{"compound": "In5P2As3", "space_group": "No. 160", "method": "r2SCAN", "electron band mass [m_0]": 0.03}
{"compound": "CsSnAlF6", "space_group": "No. 1", "method": "HSE06", "electron band mass [m_0]": 0.93}
{"compound": "Ba4TeSe3", "space_group": "R-3m", "method": "LDA", "electron band mass [m_0]": 0.37}
{"compound": "K2PbI4", "space_group": "No. 12", "method": "r2SCAN+SOC", "electron band mass [m_0]": 0.66}